Q: What does r²SCAN+rVV10 with HSE06 band edges give for I41/amd Zr9S2(001) on I-42d AgInTe2(001) (remark: this method failed a lab check: a barrier's change between two metals on one substrate)?
A: The electron barrier is 0.601 eV and the hole barrier is 0.196 eV.

Task: estimate the r²SCAN+rVV10 result for tetragonal Sn(100)/δ-TaNi3(100).
Answer: work of separation 2.73 J/m², shortest distance across 2.51 Å and contact potential -0.841 eV